With DFT (r2SCAN), we obtain for FePdAu2 (P4/mmm) a real dielectric function ε<sub>1</sub>(633 nm) of -6.4 and an Im(ε) at 633 nm of 19.

Calculations on Pt2TaGa (P63/mmc) with DFT (r2SCAN) yield a real dielectric function ε<sub>1</sub>(633 nm) of 16 and an Im(ε) at 633 nm of 9.3.

With DFT (r2SCAN), we obtain for tetragonal Hf<sub>2</sub>NbTe (P4/mmm) a real dielectric function ε<sub>1</sub>(633 nm) of -2.4 and an Im(ε) at 633 nm of 23.

With DFT (r2SCAN), we obtain for tetragonal Mn<sub>2</sub>CoGe (P4/mmm) a real dielectric function ε<sub>1</sub>(633 nm) of 0.45 and an Im(ε) at 633 nm of 16.

Calculations on NbNi4 (Imma) with DFT (r2SCAN) yield a real dielectric function ε<sub>1</sub>(633 nm) of 3.3 and an Im(ε) at 633 nm of 47.

With DFT (r2SCAN), we obtain for tetragonal Y<sub>2</sub>TiIr<sub>4</sub>Ga<sub>3</sub> (P-4m2) a real dielectric function ε<sub>1</sub>(633 nm) of 5.3 and an Im(ε) at 633 nm of 17.

Calculations on hexagonal Hf<sub>4</sub>GaC<sub>2</sub>Bi (P-6m2) with DFT (r2SCAN) yield a real dielectric function ε<sub>1</sub>(633 nm) of -1.1 and an Im(ε) at 633 nm of 16.

With DFT (r2SCAN), we obtain for tetragonal Ti<sub>3</sub>NbZn<sub>2</sub> (P4/mmm) a real dielectric function ε<sub>1</sub>(633 nm) of 3.3 and an Im(ε) at 633 nm of 23.

With DFT (r2SCAN), we obtain for Sr2Mg6RhIr (Fm-3m) a real dielectric function ε<sub>1</sub>(633 nm) of 5.9 and an Im(ε) at 633 nm of 12.

With r²SCAN+U, we obtain for trigonal BaMnAsO<sub>6</sub> (P312) a real dielectric function ε<sub>1</sub>(633 nm) of 3.1 and an Im(ε) at 633 nm of 0.24.

With DFT (r2SCAN), we obtain for orthorhombic VCr (Imma) a real dielectric function ε<sub>1</sub>(633 nm) of 15 and an Im(ε) at 633 nm of 24.

Calculations on Pd5SnAs (P4/mmm) with DFT (r2SCAN) yield a real dielectric function ε<sub>1</sub>(633 nm) of -8.5 and an Im(ε) at 633 nm of 26.

With DFT (r2SCAN), we obtain for tetragonal protactinium dicarbide (I4/mmm) a real dielectric function ε<sub>1</sub>(633 nm) of 0.99 and an Im(ε) at 633 nm of 11.

Calculations on trigonal YbZn<sub>2</sub>P<sub>2</sub> (P-3m1) with DFT (r2SCAN) yield a real dielectric function ε<sub>1</sub>(633 nm) of 11 and an Im(ε) at 633 nm of 4.7.

Calculations on tetragonal CaYIn<sub>2</sub> (P4/mmm) with DFT (r2SCAN) yield a real dielectric function ε<sub>1</sub>(633 nm) of 0.13 and an Im(ε) at 633 nm of 26.

With DFT (r2SCAN), we obtain for tetragonal La<sub>2</sub>Pd<sub>3</sub>GaAs<sub>4</sub> (P-4m2) a real dielectric function ε<sub>1</sub>(633 nm) of 2.5 and an Im(ε) at 633 nm of 17.

Calculations on Sc3Ni2IrSn3 (P-62m) with DFT (r2SCAN) yield a real dielectric function ε<sub>1</sub>(633 nm) of 11 and an Im(ε) at 633 nm of 24.

With DFT (r2SCAN), we obtain for orthorhombic Sc<sub>4</sub>SnGeC (Cmcm) a real dielectric function ε<sub>1</sub>(633 nm) of 6.9 and an Im(ε) at 633 nm of 20.

Calculations on tetragonal Y<sub>3</sub>HfRh<sub>4</sub> (P4/mmm) with DFT (r2SCAN) yield a real dielectric function ε<sub>1</sub>(633 nm) of -3.8 and an Im(ε) at 633 nm of 9.7.

Calculations on orthorhombic Zr<sub>2</sub>NiRh<sub>5</sub> (Pbam) with DFT (r2SCAN) yield a real dielectric function ε<sub>1</sub>(633 nm) of 2.4 and an Im(ε) at 633 nm of 16.

Calculations on cubic ZrNiRuAl (F-43m) with DFT (r2SCAN) yield a real dielectric function ε<sub>1</sub>(633 nm) of 6.7 and an Im(ε) at 633 nm of 15.

With DFT (r2SCAN), we obtain for tetragonal Ba<sub>2</sub>Pt<sub>4</sub>In<sub>3</sub>Sb (P-4m2) a real dielectric function ε<sub>1</sub>(633 nm) of -10 and an Im(ε) at 633 nm of 15.

With DFT (r2SCAN), we obtain for cubic TiCoPdGa (F-43m) a real dielectric function ε<sub>1</sub>(633 nm) of 13 and an Im(ε) at 633 nm of 18.

Calculations on La3Pd2Sn7 (Cmmm) with DFT (r2SCAN) yield a real dielectric function ε<sub>1</sub>(633 nm) of -2.6 and an Im(ε) at 633 nm of 20.

Calculations on orthorhombic Ca<sub>6</sub>Pt<sub>2</sub>Au (Immm) with DFT (r2SCAN) yield a real dielectric function ε<sub>1</sub>(633 nm) of -11 and an Im(ε) at 633 nm of 17.

With DFT (r2SCAN), we obtain for tetragonal MgHfPd<sub>2</sub>Bi<sub>2</sub> (I-42d) a real dielectric function ε<sub>1</sub>(633 nm) of 14 and an Im(ε) at 633 nm of 18.

Calculations on FeCrN2 (I-42d) with DFT (r2SCAN) yield a real dielectric function ε<sub>1</sub>(633 nm) of 8.5 and an Im(ε) at 633 nm of 12.

With DFT (r2SCAN), we obtain for cubic Ba<sub>4</sub>AgTi<sub>3</sub>O<sub>12</sub> (Im-3m) a real dielectric function ε<sub>1</sub>(633 nm) of 2.2 and an Im(ε) at 633 nm of 1.6.

With DFT (r2SCAN), we obtain for tetragonal Ba<sub>4</sub>Mg<sub>3</sub>Ag (P4/mmm) a real dielectric function ε<sub>1</sub>(633 nm) of 1.5 and an Im(ε) at 633 nm of 11.

Calculations on orthorhombic ScPtCu<sub>2</sub> (Pmmn) with DFT (r2SCAN) yield a real dielectric function ε<sub>1</sub>(633 nm) of 7.0 and an Im(ε) at 633 nm of 17.

Calculations on hexagonal Zr<sub>4</sub>ZnAlC<sub>2</sub> (P-6m2) with DFT (r2SCAN) yield a real dielectric function ε<sub>1</sub>(633 nm) of 1.1 and an Im(ε) at 633 nm of 11.

Calculations on orthorhombic NbMnNiPt (Pmmm) with DFT (r2SCAN) yield a real dielectric function ε<sub>1</sub>(633 nm) of 7.2 and an Im(ε) at 633 nm of 37.